With HSE06, we obtain for Na₈GdGa₆Ge₅O₂₄(CH₄)(BH₄) in No. 3 a calculated electronic band gap of 4.92 eV.

With r²SCAN, we obtain for LiAgCdGeS4 in I-4 a calculated electronic band gap of 2.01 eV.

With r²SCAN, we obtain for HfCr2 in Fd-3m a calculated electronic band gap of 0.00 eV.

With r²SCANh, we obtain for lutetium silver bismuth oxide (Lu₁₅AgBi₁₆O₄₈) in No. 1 a calculated electronic band gap of 1.77 eV.

Calculations on the Ni-Pd-Au-Al compound NiPd₃Au₂Al₃ in No. 107 with r²SCAN yield a calculated electronic band gap of 0.00 eV.

Calculations on Ag₂Cu₂TeO₆ in No. 12 with HSE06 yield a calculated electronic band gap of 2.29 eV.

With r²SCAN+rVV10, we obtain for potassium strontium antimonide (KSrSb) in No. 216 a calculated electronic band gap of 1.74 eV.

With DD-r²SCANH with spin-orbit coupling, we obtain for cadmium beryllium telluride (CdBe₄Te₅) in No. 119 a calculated electronic band gap of 2.55 eV.

With DD-r²SCANH with spin-orbit coupling, we obtain for cadmium indium telluride (Cd₂In₂Te₅) in No. 4 a calculated electronic band gap of 1.60 eV.

Calculations on KAgCuNbSe₄ in No. 40 with HSE06 yield a calculated electronic band gap of 2.17 eV.

Calculations on NaSr₄SiS₄ in No. 113 with HSE06 yield a calculated electronic band gap of 0.78 eV.

Calculations on K₅LiIn₂NHS₅ in No. 2 with HSE06 yield a calculated electronic band gap of 3.34 eV.

Calculations on LiMgCdAlS₄ in No. 7 with HSE06 yield a calculated electronic band gap of 4.03 eV.

With r²SCAN+rVV10, we obtain for Ac₂SiF₂ in No. 164 a calculated electronic band gap of 0.43 eV.

With HSE06, we obtain for In₄B₉N₁₃ in No. 8 a calculated electronic band gap of 0.90 eV.

Calculations on TlF₃·H₂O in No. 12 with HSE06 yield a calculated electronic band gap of 4.03 eV.